Simulation summary

CuNbTe2 in #11 | rev-vdW-DF2 | formation energy -0.32 eV atom⁻¹